First-principles data

[DFT (r2SCAN)] rhombohedral B2 Ca1 O6 Ti1 in R3̄, #148: rms displacement at 298 K (Ca, c) = 0.081 Å, rms displacement at 298 K (Ca, perpendicular to c) = 0.088 Å, rms displacement at 298 K (Ti, c) = 0.074 Å, rms displacement at 298 K (Ti, perpendicular to c) = 0.063 Å, rms displacement at 298 K (B, c) = 0.080 Å, rms displacement at 298 K (B, perpendicular to c) = 0.069 Å
[DFT (r2SCAN)] monoclinic Fe1 S5 Th2 in C2/c, #15: rms displacement at 298 K (Fe, a) = 0.107 Å, rms displacement at 298 K (Fe, b) = 0.105 Å, rms displacement at 298 K (Fe, c) = 0.108 Å, rms displacement at 298 K (Th, a) = 0.080 Å, rms displacement at 298 K (Th, b) = 0.089 Å, rms displacement at 298 K (Th, c) = 0.078 Å